We ran rev-vdW-DF2 on atomic O on the Si-terminated PtSi(011) surface (axes b < a < c, 1.3 O atoms/nm², most stable site) (remark: metastable, as a structure with a displaced host atom lies lower) and found that its height of O relative to the top atomic plane of the clean surface is 1.56 angstrom, its shortest d(O–Si) is 1.56 angstrom and its Bader charge of the oxygen atom is -1.29 e.
We ran r2SCAN with half a core hole on the mean spectrum of 8 random O atoms in amorphous In-Zn mixed oxide with a molar In-to-Zn ratio of 1:5 (no defects, quench #2, broadening = 1 eV, energy calibrated to expt. ZnO peak) (remark: not checked against measurements; a learned potential made the glass) and found that its O K-edge absorption intensity at the top of peak 1 of 2 (as a cross section) is 0.96 Mb and its O K-edge XANES peak height (absolute cross section, 2nd of 2 peaks) is 1.07 Mb.
When the gas-phase dissociative ionization e⁻ + WCl5(NMe3) → WCl4(NMe3) + Cl⁺ + 2 e⁻ is calculated with B2GP-PLYP-D3(BJ)//ωB97X-D3(BJ) (remark: not checked against measurements), the reaction threshold energy from thermochemistry at 0 K is 15.52 eV.
When vacancy-assisted diffusion of substitutional niobium on germanium sites in rutile germanium dioxide (space group P42/mnm) (path: the lowest for long-range travel along one line, charge -3) is calculated with r2SCAN meta-GGA (remark: a rival form or path lies close; not checked against measurements), the minimum eigenvalue of ΔPij = Pij(saddle) − ⟨Pij(ground state)⟩, averaged over orientations, P being the elastic dipole tensor (positive for expansion) is 2.6 eV, the intermediate principal component of the activation elastic dipole, saddle point minus orientation-averaged ground state (positive if it expands the crystal) is 14.9 eV and the maximum eigenvalue of the elastic dipole difference P_saddle − ⟨Pgs⟩, with ⟨ ⟩ the average over orientations (positive = expansive) is 16.9 eV.
When a Ga atom (with a share of the trapped electrons; neighbours O at 1.88, 1.91, 1.95 and 2.11 Å; nearest metal Ga at 2.49 Å; 2.09 Å from the defect) at an O vacancy holding one H (charge -1; as H on metal; the missing O was bonded to 2 In and 2 Ga; nearest metals In at 1.9 Å, Ga at 2.1 Å, In at 2.2 Å, Ga at 2.3 Å and Ga at 3.4 Å) in amorphous In-Ga mixed oxide with a molar In-to-Ga ratio of 2:1 is calculated with r2SCAN ΔSCF (remark: not checked against measurements; a learned potential made the glass; it may ionize in a larger cell; metals trap two of the electrons, and in HSE06 such forms are almost never as stable as charge +1; includes a lasting rearrangement of the glass; without the cell's charged background, about 0.2 eV higher per unit of positive charge), the Ga 2p BE shift vs. mean Ga BE of the defect-free film is -0.51 eV.
When the reaction SiH3Cl* → SiH3* + Cl* on Si-terminated tetragonal WSi2(112) precovered with 8.0 Cl per nm² (1.24 nm² cell) is calculated with rev-vdW-DF2 (remark: this method missed its lab check on clean surfaces' barriers; the layer has a lower arrangement that the search missed; the surface itself rearranges; may include a further rebuilding of the surface), the transition-state energy relative to the gas-phase reactant is 1.78 eV and the transition-state destabilisation relative to the clean surface, both energies referenced to the gas (positive = less stable) is 1.85 eV.
When Sn at the Σ5 (310)[001] symmetric tilt grain boundary in fcc Ir (most stable site, one solute atom per 0.94 nm²) is calculated with r2SCAN meta-GGA, the distance from the Sn solute to the nearest Ir atom is 2.73 angstrom, the q_Bader of the Sn solute is 1.10 e and the volume of the Voronoi polyhedron around the Sn solute is 17.8 Å^3.
We ran r2SCAN+rVV10 on the reaction SnH3* → SnH2* + H* (decomposition of an adsorbed fragment; the group's H moves to a surface Si atom that is three or more bonds from its site, and its Sn atom bonds to a surface Si atom that is two bonds from its site) at the two atoms of one dimer (Si-SnH3 and Si-H) on otherwise clean Si(001)-2×1 (2.36 nm² cell) and found that its transition-state interatomic distance of the H–Si bond made in the reaction is 1.57 angstrom, its transition-state interatomic distance of the Sn–Si bond made in the reaction is 3.73 angstrom, its R(Sn-H) in the transition-state geometry, bond broken is 2.39 angstrom and its νi(TS), lower bound is 71 cm⁻¹.
When silicon incorporated on the indium sublattice (SiIn) in wurtzite indium nitride (space group P63mc) (q = +1, defect density 1×10²⁰ cm⁻³, without phonon-carrier scattering, orientational average) is calculated with r2SCAN + T-matrix and Boltzmann transport (remark: this method missed its lab check on dopants that give free carriers), the κL (300 K, defect mass perturbation only) is 71.6 W m-1 K-1.
We ran ωB97M-V/SMD//B3LYP-D4 on NH3-promoted hydrolytic Ge-H bond rupture in the GeH2(SiH3)-H cluster of SiGe in water (3 extra explicit H2O, [etchant] = 1 M, direct route, no adduct) (remark: this method missed its lab check; ωB97M-V's barriers for Ge and SiGe are far above those from measured etch rates) and found that its gas-phase electronic energy component of the Gibbs free energy of activation at 25 °C is 165.1 kJ mol⁻¹, its solvation contribution to the Gibbs free energy of activation (implicit solvent, 25 °C) is -56.4 kJ mol⁻¹, its contribution of the zero-point energy change to the free energy of activation at 25 °C is -7.3 kJ mol⁻¹, its thermal enthalpy component of the free energy barrier at 25 °C is 1.2 kJ mol⁻¹ and its entropic component of the activation free energy (−TΔS, 25 °C) is 44.2 kJ mol⁻¹.
We ran r2SCAN+rVV10//rev-vdW-DF2 on the dissociation of adsorbed HCOOH into adsorbed CHOH and O on C2H5-precovered Ru(10-15) (5.9 C2H5 per nm²) (periodic surface cell of 1.35 square nanometres) (remark: not checked against measurements; the layer rearranges into a higher form than its reference, and a lower one may exist; the layer rearranges into a lower form than its reference; the layer has a lower arrangement that the search missed; the search may have missed a lower arrangement of the layer) and found that its energy change of the surface reaction, each species adsorbed on its own is -0.62 eV.
We ran scalar-relativistic CCSD(T) on an isolated pair of neutral Hf and Tl atoms (lowest electronic state found, relative to the separate atoms) (remark: not checked against measurements; lacks spin-orbit coupling, which matters here) and found that its pair interaction energy at an interatomic distance of 1.2 Å is 135.5 eV, its pair interaction energy at an interatomic distance of 1.3 Å is 89.83 eV, its pair interaction energy at an interatomic distance of 1.4 Å is 60.32 eV, its pair interaction energy at an interatomic distance of 1.5 Å is 40.84 eV, its pair interaction energy at an interatomic distance of 1.8 Å is 12.18 eV and its pair interaction energy at an interatomic distance of 2 Å is 4.824 eV.
We ran PW6B95-D3(BJ)//ωB97X-D3(BJ) on the gas-phase oxidative addition Ir(hfac)(CO)2 + N2H4 → Ir(hfac)(NH2)2(CO)2 (hfac: hexafluoroacetylacetonate) (remark: the same calculation in ωB97M-V missed its lab check on activation energies; spin-contaminated) and found that its ΔH‡ (298 K, singlet path, vs. separated reactants) is 170.5 kJ mol⁻¹.
When a single Cl atom inserted into amorphous TiSi (in a single cell, at the most stable site, nearest Ti atoms at 2.46, 2.47, 2.51, 2.55, 2.70, 2.83 Å, bare DFT energy without ZPE) is calculated with r2SCAN meta-GGA (remark: not checked against measurements; a site's energy may be too low, if the glass itself settled; a most stable site has a host atom moved to another place, and a lower one may have been missed; a learned potential made the glass), the solution energy E_sol at the lowest-energy site (per atom, referenced to Cl2 gas) is -0.64 eV.
When the band of the free N-H stretch of hydrogen-bonded NH2 bonded to Hf and Si (the higher in wavenumber of 2 such; one mode per cell) at the reacting site after the step N-HfCl(NH2)2* + NH3 → N-Hf(NH2)3* + HCl (earlier: HfCl4 binds at N-H and loses Cl as HCl, then NH3 replaces the grafted group's Cl with NH2, releasing HCl (twice)) on β-Si3N4(0001) covered with NH2 (6.0 nm⁻²) and NH (6.0 nm⁻²) (slab model with a cell area of 1.5 nm²) is calculated with DFT (PBEsol) (remark: not checked against measurements; the product may have lower forms; rough, from few k-points), the total in-plane IR intensity per cell (both components added) is 25 km/mol.
When the attack of two HF on the Si–N bond of Si(OSiH3)(NH2)2–NHSiH3 (SiON cluster model) in water (with 3 extra water molecules treated explicitly, 1 mol L⁻¹ preassembled etchant, via an associative pathway) is calculated with ωB97M-V/SMD//B3LYP-D4 (remark: this method missed its lab check), the Gibbs free energy of the third intermediate (adduct) relative to the separated reactants at 25 °C is -60.2 kJ mol⁻¹, the Gibbs free energy of the fourth transition state (2 H transfers) relative to the separated reactants at 25 °C is -45.7 kJ mol⁻¹, the ΔG for forming the fourth intermediate, an adduct, from the isolated reactants at 25 °C is -73.7 kJ mol⁻¹, the Gibbs energy at 25 °C of transition state 5 (2 hydrogen transfers) with respect to the infinitely separated reactants is -48.6 kJ mol⁻¹, the Gibbs free energy of the fifth intermediate (adduct) relative to the separated reactants at 25 °C is -86.2 kJ mol⁻¹ and the free-energy change at 25 °C on going from the separated reactants to the sixth transition state (cleavage of the Si-N bond) is -69.7 kJ mol⁻¹.
We ran transition-state theory on r2SCAN+rVV10 on an isolated Al adatom on Mo(110) under 3% biaxial compressive strain (remark: not checked against measurements) and found that its single-path hopping rate in the most favorable direction at 25 °C is 24000 s⁻¹, its single-path hopping rate in the most favorable direction at 100 °C is 1.1e+06 s⁻¹, its single-path hopping rate in the most favorable direction at 250 °C is 8.8e+07 s⁻¹ and its single-path hopping rate in the most favorable direction at 400 °C is 9.9e+08 s⁻¹.
We ran LAK on r2SCAN geometries on an O atom (bonded to 3 In; to 4 In without the defect; 3.60 Å from the defect) at an O vacancy with one H 4.2 Å away (charge -1; as H on metal; the missing O was bonded to 2 In and 1 Zn; the metals nearest to the vacant site are In at 1.6 Å, In at 1.8 Å, Zn at 2.2 Å, Zn at 2.6 Å and In at 3.4 Å) in amorphous InGaZnO4 with a low mass density of 5.24 g cm⁻³ (remark: such values missed their lab check; a learned potential made the glass; metals trap two of the electrons, and in HSE06 such forms are almost never as stable as charge +1) and found that its ¹⁷O quadrupolar coupling constant C_Q is 4.47 MHz.
We ran optB86b-vdW on r2SCAN geometries on iron incorporated on the iridium sublattice (FeIr) in IrSi (iridium monosilicide) (space group Pnma) (remark: not checked against measurements) and found that its heat of solution of iron (references: bulk Fe and bulk Ir) is 0.71 eV.
When a Zn atom (bonded to 3 O; to 4 O without the defect; 2.74 Å from the defect) at interstitial H (charge -1; as a hydroxyl; nearest metals Zn at 2.4 Å, Zn at 2.7 Å, Zn at 2.7 Å, In at 2.8 Å and In at 2.9 Å) in amorphous In-Zn oxide (In:Zn = 2:1) is calculated with LAK on r2SCAN geometries (remark: such values missed their lab check; a learned potential made the glass; it may ionize in a larger cell; metals trap two of the electrons, and in HSE06 such forms are almost never as stable as charge +1; includes a lasting rearrangement of the glass), the ⁶⁷Zn quadrupole coupling C_Q (eQV_zz/h) is 12.5 MHz.
We ran LAK on r2SCAN geometries on a Zn atom (bonded to 4 O; 3.16 Å from the defect) at interstitial H (charge -1; as a hydroxyl; nearest metals In at 2.6 Å, In at 2.7 Å, In at 2.8 Å, Zn at 3.2 Å and In at 3.2 Å) in amorphous In-Ga-Zn-O (In:Ga:Zn = 4:1:1) (remark: such values missed their lab check; a learned potential made the glass; it may ionize in a larger cell; metals trap two of the electrons, and in HSE06 such forms are almost never as stable as charge +1) and found that its ⁶⁷Zn quadrupole coupling C_Q (eQV_zz/h) is 17.0 MHz.
When a substrate-free layer, 0.69 nm thick, parallel to the (100) plane of NbAs (niobium arsenide) (space group I41md) (slab of 4 atomic layers, ordered Cl adlayer (2.4 atoms/nm²) on the top surface) is calculated with RPBE on rescaled r2SCAN geometries (remark: this method missed its lab check on elements' work functions), the work function Φ averaged over both faces is 4.35 eV.
When OH/RuAl(110), Al/Ru-terminated surface (periodic surface cell of 1.01 square nanometres) is calculated with optB88-vdW//rev-vdW-DF2 (remark: not checked against measurements; the surface itself rearranges; at best metastable in rev-vdW-DF2; lies above a mixture of thinner and denser layers in rev-vdW-DF2), the average formation energy per adsorbed species at 11.8 per square nanometre, relative to H2O and H2 in the gas phase is -0.75 eV.
We ran r2SCAN+rVV10 on the reaction Si-C + H2 → Si-H + H-C of one molecule with one Si-C bond in hydrogenated amorphous silicon carbon nitride (SiCN:H) with 21 at.% H (model composition Si46N32C26H28) (at one 2.03 Å bond picked for a low transition state, with the attacked Si bonded to 2 N and 2 C, and the leaving C to 4 Si at angles of 112°, 121° and 131° to the bond, before the molecule comes) (remark: the glass is a bond-switching model) and found that its atoms-in-molecules (AIM) charge on the Si undergoing attack is 2.72 e and its Bader effective charge of the departing C atom is -2.41 e.
When Pt in solid solution in HfC (hafnium carbide) (space group Fm-3m) (chemical potentials bounded by the elemental phases or spontaneous vacancy formation, competing compounds not considered) is calculated with r2SCAN meta-GGA (remark: not checked against measurements), the equilibrium activation energy for diffusion by the interstitial mechanism, relative to its most stable site (Hf-rich limit) is 7.11 eV and the equilibrium activation energy for diffusion by the interstitial mechanism, relative to its most stable site (C-rich limit) is 6.62 eV.
When the reaction Sn-O-H* + SiCl4 → Sn-O-SiCl3* + HCl (next cycle's ligand exchange; following O-H* + SnCl4 → O-SnCl3* + HCl and then O-SnCl3* + H2O → O-SnCl2(OH)* + HCl and then O-SnCl2(OH)* + H2O → O-SnCl(OH)2* + HCl and then O-SnCl(OH)2* + H2O → O-Sn(OH)3* + HCl; the grafted Sn is bonded to one O and one OH of the surface) on α-cristobalite SiO2(101) surface with 4.9 single silanol groups/nm² (computational cell spanning 1.63 nm^2) is calculated with r2SCAN+rVV10 (remark: the starting surface has a lower form), the d(Si–O) of the new bond in the product is 1.59 angstrom.
When Tc on In's site in bixbyite In2O3 (space group Ia-3) (on the In site with 6 O neighbours at a mean 2.19 Å, net spin 1 μB at charge +3 and 2 μB at charge +2) is calculated with r2SCAN + one-dimensional multiphonon theory with HSE06 coupling (remark: from an extrapolated curve; other routes probably dominate; depends on where the coupling is taken; such values missed their lab check badly, and real capture can be far faster), the σn(T = 300 K) for direct multiphonon capture of an electron at a defect of charge +3 is 2.1e-16 cm².
When a Zn atom (bonded to 5 O; to 4 O without the defect; 2.44 Å from the defect) at interstitial H (charge -1; as a hydroxyl; nearest metals Zn at 2.2 Å, Zn at 2.4 Å, Zn at 2.5 Å, Zn at 2.6 Å and Zn at 2.7 Å) in amorphous Ga-Zn mixed oxide with a molar Ga-to-Zn ratio of 1:2 is calculated with r2SCAN meta-GGA (remark: not checked against measurements; a learned potential made the glass; metals trap two of the electrons, and in HSE06 such forms are almost never as stable as charge +1; includes a lasting rearrangement of the glass; without the cell's charged background, about 0.2 eV higher per unit of positive charge; with the core hole its sign may differ), the initial-state Zn 1s core-level shift (CLS) from the mean Zn binding energy in the defect-free film is -0.27 eV and the change in the atom's initial-state Zn 1s binding energy on introducing the defect is -0.12 eV.
When an N atom (bonded to N and C, and to Zr of the surface) of intact adsorbed benzotriazole on pristine (-111) facet of m-ZrO2 (θ = 0.75 nm⁻²) is calculated with r2SCAN ΔSCF on r2SCAN+rVV10 geometries (remark: not checked against measurements), the initial-state part of the N 1s shift (relative to N bonded to N and C in gaseous benzotriazole) is 2.22 eV.
We ran HSE06 hybrid DFT on As migration by the interstitial mechanism in rhombohedral LaAlO3 (space group R-3c) (path: the lowest for long-range travel, charge -1) (remark: depends on the cell's size; not checked against measurements) and found that its activation energy for migration is 1.06 eV.
When cleavage along the (0001) plane of AlN (aluminum nitride) (space group P63mc) (wz, cut across a 1.90 Å interplanar spacing, Al/N terminations on opposite sides) is calculated with r2SCAN meta-GGA, the normal traction Tn at rigid opening δ = 0.15 Å is 29.7 GPa, the normal traction Tn at rigid opening δ = 0.3 Å is 44.1 GPa, the normal traction Tn at rigid opening δ = 0.45 Å is 50.2 GPa, the normal traction Tn at rigid opening δ = 0.6 Å is 51.2 GPa, the normal traction Tn at rigid opening δ = 0.8 Å is 49.4 GPa and the normal traction Tn at rigid opening δ = 1.05 Å is 43.5 GPa.
We ran rev-vdW-DF2//r2SCAN+rVV10 on the reaction Cd(OCH3)* + F* + CH3OH(g) → Cd(OCH3)2* + HF(g) at a top Cd atom (originally bonded to 7 F) on CdF2(111) surface (in-plane supercell area: 1.50 nm2) (remark: not checked against measurements; a state may be metastable) and found that its reaction energy of the ligand's uptake is 0.23 eV.